| formula | case | theory | remark | result |
|---|---|---|---|---|
| 2H-AlN | H_{i}-Ge_{Al} complex, charge -1, spin 1/2, about Cs symmetry, nucleus: Ge with 1 H at 1.66 Å and 3 N at 2.01 to 2.10 Å, part of the defect and with the most spin | DD-PBE0 on HSE06 geometries | this charge is never the stable one | ⁷³Ge quadrupolar coupling constant 29.8 MHz; Voronoi atomic spin population ρ 0.297 electrons |
| quartz-type GeO2 | H_{i}-Al_{Ge} complex, charge +1, spin 1/2, about C1 symmetry, nucleus: Ge with 4 O at 1.73 to 1.74 Å, 3.56 Å from the atom with the most spin | hybrid DFT (HSE06) | HSE06, which gave the structure, may spread the hole too far | ⁷³Ge quadrupolar coupling constant -8.64 MHz; quadrupole asymmetry parameter 0.85; Voronoi atomic spin population ρ -0.001 electrons; p contribution to the site's PAW-sphere spin magnetisation -0.001 electrons |
| cubic diamond (C) | N_{C}-Ge_{C} complex, charge 0, spin 1/2, about Cs symmetry, nucleus: Ge with 1 N at 1.73 Å and 3 C at 1.77 to 1.79 Å, part of the defect, 2.69 Å from the atom with the most spin | DD-PBE0 on HSE06 geometries | - | ⁷³Ge quadrupolar coupling constant -51.9 MHz; Voronoi atomic spin population ρ 0.002 electrons |